First-principles data

crystal & symmetry & method & remark & energy relative to the composition-weighted average of LaSnBi$_2$ and CeSnBi$_2$ in their P4/mmm forms [meV per atom] \\
\hline
Bi$_6$Sn$_3$Ce$_2$La & C2/m, monoclinic & rMS-RPBEl & doubtful: it includes the strain energy of another functional's geometry & -0.187 \\